Computed values

Formula, Method, "R(Mo-Cl_LG) in the reactant, LG = leaving group [angstrom]", Total WMBO to the leaving ligand, Inverse compliance constant of the breaking bond [N/m], Bader charge of the leaving ligand in the reactant [e], Electronic bond dissociation energy without fragment relaxation [kJ mol⁻¹]
gas-phase reaction MoCl4(OiPr) → MoCl3(OiPr) + Cl, PBE0-D3(BJ), 2.324, 0.78, 182, -0.52, 307
gas-phase reaction MoF3Cl2 → MoF3Cl + Cl, PBE0-D3(BJ), 2.281, 0.91, 243, -0.49, 320
gas-phase reaction MoCl4 → MoCl3 + Cl, PBE0-D3(BJ), 2.228, 1.01, 279, -0.47, 367
gas-phase reaction MoCl4(PMe3)2 → MoCl3(PMe3)2 + Cl, PBE0-D3(BJ), 2.349, 0.75, 159, -0.58, 355